Calculations on Ba3CaSr2Fe2O12 (P-4) with vdW-DF (remark: doubtful: it includes the strain energy of another functional's geometry) yield an energy of mixing ΔE_mix (reference states: Ba2SrFeO6 and Ca2SrFeO6, both in space group I4/m) of 22.30 meV atom⁻¹.